Calculated properties

orthorhombic aluminium oxyfluoride (AlOF) [Pmmn], ultrathin sheet, number of layers: 2 | PBE0@PBE | E_vac − E_CBM: 1.49 eV
hexagonal TiSiC2 [P6_3mc], (11-20) slab, d_slab = 6.4 Å | PW91 | E_vac − E_CBM: 3.35 eV
trigonal InGaAsSb [P3m1], (11-20) slab, d_slab = 4.4 Å | DFT-PBE | E_vac − E_CBM: 3.64 eV
monoclinic Li2TaNbN4 [C2/m], (0 1 0) slab, d_slab = 7.6 Å | PBE0@PBE | E_vac − E_CBM: 2.87 eV
rhombohedral MgCd4Se3Te2 [R3m], (11-20) slab, d_slab = 6.6 Å | WC | E_vac − E_CBM: 3.75 eV
wurtzite cadmium(II) selenide, (10-10) slab, d_slab = 7.5 Å | PBE+D3(BJ) | E_vac − E_CBM: 4.27 eV [lab value: CdSe (hexagonal, P63mc): electron affinity 4.95 eV]
InGaTe2, ultrathin sheet | DFT (r2SCAN) | E_vac − E_CBM: 3.79 eV
In2AsP [P3m1], (11-20) surface, 8.4 Å film | DFT (LDA) | E_vac − E_CBM: 4.10 eV
BaCl2, (001) film, about 9 Å thick, with F for the outermost Cl | DFT (LDA) | E_vac − E_CBM: 1.55 eV
monoclinic Bi3SbTe6 [Cm], ultrathin sheet, 1 ML | r2SCAN+D3(BJ) (remark: doubtful) | E_vac − E_CBM: 4.31 eV
orthorhombic TiSnS4 [Imma], (1 1 0) slab, d_slab = 5.1 Å | hybrid DFT (HSE06) | E_vac − E_CBM: 4.89 eV
Ge2AsP, Si_As defect (site 3 of 3) in a sheet, with 16.7% silicon | DFT-PBE (remark: doubtful) | E_vac − E_CBM: 4.97 eV